First-principles data

formula	space group	system	functional	remark	result
TiN(100) (clean surface)	-	tricarbonyl(trimethylenemethane)ruthenium adsorbed on a full inhibitor layer of butylphosphonic acid (bound by BuPO3H2 → PC4H10O3* + ½ H2; 5.6 per nm²), less one molecule per cell,, 1.78 nm² cell	transition-state theory on optB88-vdW//r²SCAN+rVV10	not checked against measurements; with estimated vibrations	log10 of the molecular desorption rate constant in s⁻¹ at 150 °C 10.6; log10 of the molecular desorption rate constant in s⁻¹ at 250 °C 12.0; log10 of the molecular desorption rate constant in s⁻¹ at 350 °C 12.9
a-HfO₂ (6.7 OH/nm²)	-	full inhibitor layer of pyridine (bound by pyridine → pyridine*), 1.19 nm² cell, 1.7 molecules per nm²	rev-vdW-DF2//r²SCAN+rVV10	r2SCAN+rVV10 missed its lab check on layers' densities and losses; one more molecule would fit; one patch of a glass that a learned potential made; this layer may not form	mean energy of reaction per molecule -0.97 eV; reaction energy for reinstating the most weakly bound molecule in the layer -0.76 eV
loss of NH₃⁺ from gaseous AlH(NH₃)⁺ to leave neutral AlH	-	-	ωB97M-V//ωB97X-D3(BJ)	not checked against measurements	D(0 K) 4.01 eV
the gas-phase reaction HfCpCl3 + cyclo[OSiH2OSiH2] → Hf(OSiH2OSiH2Cl)CpCl2	-	second reactant: a molecular model of a siloxane ring of two Si; surface modeled: silica	PW6B95-D3(BJ)//ωB97X-D3(BJ)	not checked against measurements	molar reaction enthalpy Δ_rH at T = 298 K -126.2 kJ/mol
dried a-SiO₂ with strained, exposed Si atoms and 1.4 free OH groups per nm²	-	O atom (in Cl4MoO; bonded to Mo, and to Si of the surface) of reacted MoOCl4 (inserted into a surface Si-O bond), coverage 0.69 per nm²	r²SCAN ΔSCF on r²SCAN+rVV10 geometries	not checked against measurements; one small patch, and a learned potential made the glass; the surface is metastable, as it has a lower form; other products may be lower	ΔBE(O 1s) vs. O bonded to Mo in MoOCl₄(g) -1.55 eV; initial-state part of BE(O 1s) − BE(1s of Mo-bonded O in MoOCl₄ gas) -1.10 eV; final-state component ΔE_final of the O 1s shift from O bonded to Mo in MoOCl₄ gas -0.45 eV
aqueous complex formation ([Zn(H₂O)₆]^2+ + C₆H₄N₃^- = [Zn(C₆H₄N₃)(H₂O)₅]^+ + H₂O)	-	ligand, in any protonation state: benzotriazole	r²SCAN-D4/SMD//B3LYP-D4 with 12 explicit outer waters	the same calculation in ωB97M-V/SMD missed its lab check; the method's mean absolute error on like measurements is 1.9 log units	log10 of the complex formation constant at 25 °C 3.9
oxygen vacancy in amorphous In–Ga–Zn–O (In:Ga:Zn = 3:1:2)	-	168-atom sample no. 6	HSE06 (relaxed in HSE06)	a learned potential made the glass; not checked against measurements; the RPA puts such levels lower in energy; corrected for the glass's own relaxation	E_C − ε(+2/0) with each charge state at its lowest-energy site -0.35 eV
polar orthorhombic (Pca21) HfO2 with Sn on 18.8% of the cation sites	-	stress-free, one quasi-random Hf26Sn6O64 cell, uniform polarization reversal with oxygen crossing the cation planes, through Pbcm	PBEsol	the same calculation in r2SCAN+rVV10 missed its lab check; real films switch at far lower fields	homogeneous-switching coercive field from the path's steepest slope, forward 16.6 MV/cm; backward intrinsic coercive field (maximum-slope estimate from the switching path) 16.6 MV/cm
Σ3 (111)[1-10] symmetric tilt grain boundary in diamond-cubic Ge	-	-	HSE06	not checked against measurements; may not be converged	W_sep 2.57 J m-2
GeSi3	P-4m2	Fe on Si's site, an ordered alloy, on the 2g site with 2 Si + 2 Ge neighbours at a mean 2.38 Å	HSE06	this method missed its lab check on levels	luminescence band width at 300 K for capture of an electron by the defect with charge 0 0.18 eV
2H-phase MoS₂ (P63/mmc) with 6.25% substitution of P for S (dopant density 2.3×10²¹ cm⁻³)	-	bulk layered crystal, periodic array of neutral dopants, at the undoped r2SCAN+rVV10 lattice, no spin-orbit coupling	TASK on r²SCAN+rVV10 geometries	not checked against measurements	valence band maximum minus Fermi energy for the pristine crystal with an equal number of holes in the rigid-band picture 0.741 eV; DOS at the Fermi level in the rigid-band approximation (undoped host, same hole density) 8.1e+21 per eV per cm³
a free-standing (100) film of 6 cation layers cut from monoclinic (P21/c) ZrO2	-	with 1 H2O taken up on each face per 28 Å² cell	r²SCAN+rVV10	not checked against measurements	effective coordination number (ECoN) of cation layer 1, counted from the surface (average of the two surfaces) 5.9; effective coordination number (ECoN) of cation layer 2, counted from the surface (average of the two surfaces) 6.7; effective coordination number (ECoN) of cation layer 3, counted from the surface (average of the two surfaces) 6.7